Calculated properties

Formula & Symmetry & Theory & Result \\
\hline
KLaSiO4 & Pnma & DFT-r2SCAN & mean Bader charge on potassium atoms 0.83 e; mean Bader charge on lanthanum atoms 2.24 e; mean Bader charge on silicon atoms 3.29 e; mean Bader charge on oxygen atoms -1.59 e \\
ScTaSbO$_6$ & P4$_2$nm & DFT-r2SCAN & mean Bader charge on scandium atoms 2.14 e; mean Bader charge on tantalum atoms 2.96 e; mean Bader charge on antimony atoms 2.64 e; mean Bader charge on oxygen atoms -1.29 e \\
CaAs$_2$ (calcium arsenide) & Pnma & DFT-r2SCAN & mean Bader charge on calcium atoms 1.41 e; mean Bader charge on arsenic atoms -0.71 e \\
K2LaPuS4 & P2/m & r2SCAN+rVV10 & mean Bader charge on potassium atoms 0.81 e; mean Bader charge on lanthanum atoms 1.91 e; mean Bader charge on plutonium atoms 1.84 e; mean Bader charge on sulfur atoms -1.34 e \\
BaSrCdBiSb & Cmc2$_1$ & r2SCAN+rVV10 & mean Bader charge on barium atoms 1.26 e; mean Bader charge on strontium atoms 1.42 e; mean Bader charge on cadmium atoms 0.10 e; mean Bader charge on bismuth atoms -1.36 e; mean Bader charge on antimony atoms -1.42 e \\
Mg$_2$MoO$_4$(SeO$_3$) & P2$_1$ & DFT-r2SCAN & mean Bader charge on magnesium atoms 1.78 e; mean Bader charge on molybdenum atoms 2.76 e; mean Bader charge on selenium atoms 2.12 e; mean Bader charge on oxygen atoms -1.20 e \\
SrCu$_7$Zn$_5$ intermetallic & Imm2 & DFT-r2SCAN & mean Bader charge on strontium atoms 1.35 e; mean Bader charge on copper atoms -0.17 e; mean Bader charge on zinc atoms -0.04 e \\
BaSn3Te4 & Cmmm & r2SCAN+rVV10 & mean Bader charge on barium atoms 1.35 e; mean Bader charge on tin atoms 0.72 e; mean Bader charge on tellurium atoms -0.88 e \\